one Sr atom on free-standing monolayer graphene with three missing atoms forming a trivacancy was studied in HSE06+rVV10 on r²SCAN+rVV10 geometries (remark: the same calculation in r2SCAN+rVV10 missed its lab check; the saddle is unconfirmed), where its energy relative to the free atom (at the transition state for passing through) equals -1.46 eV and its energy relative to an adatom on the pristine sheet (at the transition state for passing through) equals -0.45 eV.
Within RPBE on r²SCAN+rVV10 geometries, one Ca atom on free-standing monolayer 1H-MoS2 with two neighbouring empty S columns (remark: the same calculation in r2SCAN+rVV10 missed its lab check) is found to have an energy relative to the free atom (at the transition state for passing through) of 0.80 eV and an energy relative to an adatom on the pristine sheet (at the transition state for passing through) of 1.55 eV.
Within r²SCAN+rVV10, Ti/1H-WSe<sub>2</sub> free-standing monolayer with two adjacent top-face Se monovacancies (one Ti atom) (remark: this method missed its lab check; the top is a crossing of two electronic states) is found to have an energy relative to the free atom (at the transition state for passing through) of -1.54 eV, an energy relative to bulk Ti (at the transition state for passing through) of 3.34 eV and an energy relative to an adatom on the pristine sheet (at the transition state for passing through) of 0.01 eV.
one magnesium atom on an unsupported hexagonal BN monolayer with a 21.8° tilt boundary of five- and seven-membered rings, with N-N bonds was studied in HSE06+rVV10 on r²SCAN+rVV10 geometries (remark: the same calculation in r2SCAN+rVV10 missed its lab check; the highest hop lies on one face, not in the crossing), where its energy relative to the free atom (at the transition state for passing through) equals 1.94 eV and its energy relative to an adatom on the pristine sheet (at the transition state for passing through) equals 2.10 eV.